Simulation summary

When an ordered monolayer of the thiol C6HF5S (R-SH → RS* + H*, R = pentafluorophenyl, H* on a surface anion) on unfunctionalized AlN(10-10) (3.24 molecules per square nanometre, with 2 in the computational cell) is calculated with rev-vdW-DF2 (remark: not checked against measurements), the SAM formation energy per molecule vs the unfunctionalized surface and gas-phase precursor (negative if exothermic) is -3.52 eV and the monolayer formation energy per unit area from the uncoated surface and the gas (negative if favourable) is -11.4 eV/nm².
We ran rev-vdW-DF2 on an ordered monolayer of the phosphonic acid C11H25O3P (R-PO(OH)2 → RPO3H* + ½ H2, R = undecyl) on clean Pt(111) single-crystal surface (5 molecules per square nanometre, with 1 in the computational cell) (remark: not checked against measurements; includes a rearrangement of the surface) and found that its SAM formation energy per molecule vs the unfunctionalized surface and gas-phase precursor (negative if exothermic) is -1.64 eV and its monolayer formation energy per unit area from the uncoated surface and the gas (negative if favourable) is -8.2 eV/nm².
When an ordered monolayer of the thiol C10H5F17S (R-SH → RS* + ½ H2, R = 1H,1H,2H,2H-perfluorodecyl) on clean Rh(111) single-crystal surface (3.22 molecules per square nanometre, with 2 in the computational cell) is calculated with r2SCAN+rVV10 on rev-vdW-DF2 geometries (remark: not checked against measurements), the SAM formation energy per molecule vs the unfunctionalized surface and gas-phase precursor (negative if exothermic) is -3.02 eV and the work function Φ of the uncoated substrate is 5.24 eV.
When an ordered monolayer of the amine C18H39N (R-NH2 → RNH2*, R = octadecyl) on clean Ti(0001) single-crystal surface (4.49 molecules per square nanometre, with 1 in the computational cell) is calculated with r2SCAN+rVV10 on rev-vdW-DF2 geometries (remark: not checked against measurements; r2SCAN+rVV10's magnetism here may be an artefact; without spin, though the layer may be magnetic), the SAM formation energy per molecule vs the unfunctionalized surface and gas-phase precursor (negative if exothermic) is -2.71 eV.
When an ordered monolayer of the alcohol C10H5F17O (R-OH → RO* + H*, R = 1H,1H,2H,2H-perfluorodecyl, H* on a surface anion) on clean wurtzite ZnO(10-10) (2.39 molecules per square nanometre, with 2 in the computational cell) is calculated with BEEF-vdW on rev-vdW-DF2 geometries (remark: not checked against measurements; protons moved, so the layer isn't quite the equation's product), the SAM formation energy per molecule vs the unfunctionalized surface and gas-phase precursor (negative if exothermic) is -1.92 eV.
When an ordered monolayer of the thiol C7H8S (R-SH → RS* + ½ H2, R = benzyl) on clean Ta(110) single-crystal surface (3.72 molecules per square nanometre, with 2 in the computational cell) is calculated with BEEF-vdW on rev-vdW-DF2 geometries (remark: not checked against measurements; a ring has leant over, and binds through its carbons), the SAM formation energy per molecule vs the unfunctionalized surface and gas-phase precursor (negative if exothermic) is -2.65 eV.
When an ordered monolayer of the thiol C6HF5S (R-SH → RS* + ½ H2, R = pentafluorophenyl) on clean W(110) single-crystal surface (3.54 molecules per square nanometre, with 2 in the computational cell) is calculated with optB88-vdW on rev-vdW-DF2 geometries (remark: not checked against measurements; a packing with broken molecules is lower, so the layer may not last), the SAM formation energy per molecule vs the unfunctionalized surface and gas-phase precursor (negative if exothermic) is -2.71 eV.
When an ordered monolayer of the carboxylic acid C13H26O2 (R-COOH → RCOO* + ½ H2, R = dodecyl) on bare Re(0001) (3.81 molecules per nm², 1 per cell) is calculated with BEEF-vdW on rev-vdW-DF2 geometries (remark: not checked against measurements), the SAM formation energy per molecule vs the unfunctionalized surface and gas-phase precursor (negative if exothermic) is -1.86 eV and the work function Φ of the uncoated substrate is 5.24 eV.
When an ordered monolayer of the amine C10H6F17N (R-NH2 → RNH2*, R = 1H,1H,2H,2H-perfluorodecyl) on clean Au(111) single-crystal surface (3.43 molecules per square nanometre, with 1 in the computational cell) is calculated with BEEF-vdW on rev-vdW-DF2 geometries (remark: not checked against measurements; without the herringbone reconstruction), the SAM formation energy per molecule vs the unfunctionalized surface and gas-phase precursor (negative if exothermic) is -1.08 eV and the work function Φ of the uncoated substrate is 5.37 eV.
When an ordered monolayer of the alkyne C12H5F17 (R-C≡CH → RCC* + ½ H2, R = 1H,1H,2H,2H-perfluorodecyl) on clean Ru(0001) single-crystal surface (2.65 molecules per square nanometre, with 1 in the computational cell) is calculated with r2SCAN+rVV10 on rev-vdW-DF2 geometries (remark: not checked against measurements), the SAM formation energy per molecule vs the unfunctionalized surface and gas-phase precursor (negative if exothermic) is -3.69 eV and the work function Φ of the uncoated substrate is 5.18 eV.
When an ordered monolayer of the carboxylic acid C7H6O2 (R-COOH → RCOO* + ½ H2, R = phenyl) on theta-TaN(0001) terminated by Ta (3.36 molecules per square nanometre, with 1 in the computational cell) is calculated with r2SCAN+rVV10 on rev-vdW-DF2 geometries (remark: not checked against measurements; the uncoated surface has a lower, rebuilt form; a carboxylate has bent over, and binds through its carbon too), the SAM formation energy per molecule vs the unfunctionalized surface and gas-phase precursor (negative if exothermic) is -3.92 eV.
We ran rev-vdW-DF2 on an ordered monolayer of the carboxylic acid C19H38O2 (R-COOH → RCOO* + ½ H2, R = octadecyl) on unfunctionalized RuAl(110) (3.19 molecules per square nanometre, with 2 in the computational cell) (remark: not checked against measurements; r2SCAN+rVV10's magnetism here may be an artefact) and found that its SAM formation energy per molecule vs the unfunctionalized surface and gas-phase precursor (negative if exothermic) is -2.73 eV, its monolayer formation energy per unit area from the uncoated surface and the gas (negative if favourable) is -8.7 eV/nm² and its work function Φ of the uncoated substrate is 4.95 eV.
We ran r2SCAN+rVV10 on rev-vdW-DF2 geometries on an ordered monolayer of the silanetriol C2H8O3Si (O-H* + R-Si(OH)3 → O-Si(OH)2R* + H2O, R = ethyl) on 4H-SiC(0001), with one OH on each top Si atom (4.07 molecules per nm², 1 per cell) (remark: not checked against measurements; on the hexagonally stacked one of this polytype's two terraces; the silanes aren't cross-linked) and found that its SAM formation energy per molecule vs the unfunctionalized surface and gas-phase precursor (negative if exothermic) is -0.55 eV.
When an ordered monolayer of the amine C8H19N (R-NH2 → RNH2*, R = octyl) on unfunctionalized GaN(10-10) (3.04 molecules per square nanometre, with 1 in the computational cell) is calculated with optB88-vdW on rev-vdW-DF2 geometries (remark: not checked against measurements; protons moved, so the layer isn't quite the equation's product), the SAM formation energy per molecule vs the unfunctionalized surface and gas-phase precursor (negative if exothermic) is -3.01 eV.
When an ordered monolayer of the thiol C10H5F17S (R-SH → RS* + H*, R = 1H,1H,2H,2H-perfluorodecyl, H* on a surface anion) on bare rutile GeO2(110) (2.8 molecules per nm², 1 per cell) is calculated with BEEF-vdW on rev-vdW-DF2 geometries (remark: not checked against measurements; sensitive to the slab's thickness), the SAM formation energy per molecule vs the unfunctionalized surface and gas-phase precursor (negative if exothermic) is -2.03 eV.
When an ordered monolayer of the sulfonic acid C12H26O3S (R-SO3H → RSO3* + ½ H2, R = dodecyl) on clean Ag(111) single-crystal surface (3.97 molecules per square nanometre, with 2 in the computational cell) is calculated with optB88-vdW on rev-vdW-DF2 geometries (remark: not checked against measurements), the SAM formation energy per molecule vs the unfunctionalized surface and gas-phase precursor (negative if exothermic) is -2.27 eV.